Simulation summary

compound  space group  system  method  remark  result
Mn2Fe3Ni2  No. 107  biaxially strained by -3% in the (110) plane, cell otherwise fixed  DFT (PBEsol)  doubtful: the average over energy may be far from the value at the Fermi level itself, and can even change the other way  density of states within about 0.2 eV of the Fermi level 1.146 states/eV per atom
NiMn2TiO6  No. 146  -  optB88-vdW  -  largest spin moment on one atom 3.906 μB
SrMgPd2Hg  No. 119  -  HSE06 hybrid DFT  -  lowest optical phonon at the zone centre (negative if imaginary) 68.69 cm⁻¹
Ce2RhGe  P21/m  -  DFT (PBEsol)  -  mean distance from the Rh site to its 9 nearest neighbours 2.919 Å